Calculations on the initial complex of GaH(C2H5)2 with AlH3 on the gas-phase ligand-exchange pathway to GaH2(C2H5) + AlH2(C2H5) (singlet spin state) with ωB97X-D3(BJ) yield a Al-C distance (bond that the reaction forms) of 3.84 Å and a Al-C Mayer bond order (bond that the reaction forms) of 0.00.
With ωB97X-D3(BJ), we obtain for the initial complex formed between Al(C2H5)2F and HF in the gas phase before protolytic cleavage to Al(C2H5)F2 and C2H6 (singlet spin state) a Al-C distance (bond that the reaction breaks) of 1.95 Å, a Al-C Mayer bond order (bond that the reaction breaks) of 1.05, a H-F distance (bond that the reaction breaks) of 0.96 Å, a H-F Mayer bond order (bond that the reaction breaks) of 0.83, a Al-F distance (bond that the reaction forms) of 2.11 Å and a Al-F Mayer bond order (bond that the reaction forms) of 0.33.
Calculations on the transition state of the gas-phase ligand exchange Rh(EtCp)(cod) + AlH3 → RhH(cod) + AlH2(EtCp) (singlet path, step 1 of 2; cod: 1,5-cyclooctadiene) with ωB97X-D3(BJ) yield a Al-C distance (bond that the reaction forms) of 2.30 Å and a Al-C Mayer bond order (bond that the reaction forms) of 0.47.
Calculations on the saddle point for the gas-phase Co(CH2CHCH2)(CO)3 + AlI3 → CoI(CO)3 + Al(CH2CHCH2)I2 ligand-exchange reaction (step 1 of the 2-step singlet mechanism) with ωB97X-D3(BJ) yield a Al-C distance (bond that the reaction forms) of 2.17 Å and a Al-C Mayer bond order (bond that the reaction forms) of 0.59.
With ωB97X-D3(BJ), we obtain for an intermediate of the gas-phase ligand exchange YCp3 + AlCl3 → YCp2Cl + AlCpCl2 (singlet state, after bond formation but before bond cleavage) a Al-C distance (bond that the reaction forms) of 2.03 Å and a Al-C Mayer bond order (bond that the reaction forms) of 0.91.